According to HSE06, an O vacancy with added F near the interface of Al2O3 on GaN(0001) (0.8 Å into amorphous Al₂O₃ from interface 1 (Ga face, (0001), of GaN)) (remark: one site in one model; a lower structure may be missing; not checked against measurements) has a binding energy (positive if bound) relative to interstitial F 5.2 Å into the amorphous Al2O3 (Fermi level at the VBM of GaN) of 2.13 eV and a binding energy (positive if bound) relative to interstitial F 5.2 Å into the amorphous Al2O3 (Fermi level at mid-gap of GaN) of 2.13 eV.
At the r²SCAN+rVV10 level, wurtzite-type ZnO with magnesium substituted on 16.7% of the cation sites ((0001) growth plane, -3% biaxial strain, disorder represented by a single quasi-random Zn₄₀Mg₈O₄₈ supercell) (remark: not checked against measurements) shows a k_t² of 4.8 %.
At the r²SCAN+rVV10 level, a Cl atom (bonded to 3 W of the surface; one of 2 alike) of the adsorbed product of the step MoO2Cl* → MoO2* + Cl* (earlier: MoO2Cl2 dissociates at its bond to Cl) on bare W(110) (coverage 0.88 per nm²) (remark: the product may have lower forms) shows a distance from Cl to the nearest surface W atom of 2.52 Å, a d_max(Cl–W_surf) of 2.58 Å and a vertical offset Δz from the highest non-H atom of the pre-adsorption surface of 2.0 Å.
According to r²SCAN+rVV10, a single In adatom on uncoated TiN(100) (remark: this method missed its lab check on barriers; the program warned about an electronic state) has an adatom migration barrier for hopping in the most favourable direction of 0.257 eV.
According to B3LYP-D4/C-PCM with no outer waters, [Ti(C₅H₇O₂)(OH)(H₂O)₃]²⁺ dissolved in water (octahedral, singlet, ligand bound by 2 carbonyl O; ligand, in any protonation state: acetylacetonate) has a highest ν_harm of 3805 cm^-1.
At the HSE06-D3(BJ)//r²SCAN+rVV10 level, the etch step (*Si)(*SiH)2SiH + HBr(g) → (*Si)(*SiH)2SiBr + H2(g) (HBr replacing H) on Si(110):H (1 H per top Si) (lateral cell size: 1.25 nm²) (remark: r2SCAN+rVV10 missed its lab check on barriers; includes a rearrangement after desorption) shows an overall activation barrier including desorption (largest uphill energy difference from any state to a later one) of 1.25 eV.
According to HSE06 on r²SCAN geometries, an O atom (bonded to 3 In and 1 Zn; 3.00 Å from the defect) at interstitial H (charge -1; as a hydroxyl; nearest metals Ga at 2.3 Å, In at 2.4 Å, In at 2.6 Å, Zn at 2.7 Å and In at 2.7 Å) in amorphous mixed oxide of indium, gallium and zinc in the atomic proportions 4:1:1 (remark: such values missed their lab check; a learned potential made the glass; metals trap two of the electrons, and in HSE06 such forms are almost never as stable as charge +1) has a ¹⁷O C_Q of 2.88 MHz.
According to HSE06 on r²SCAN+rVV10 geometries, the antipolar Pbca phase of ZrO₂ with Ca and Mo substituted on 3.12% and 3.12% of the cation sites, respectively (fully relaxed Zr₃₀CaMoO₆₄ supercell, one special quasi-random structure) (remark: not checked against measurements) has an E − E_Pca2_1 of -6.1 meV per formula unit.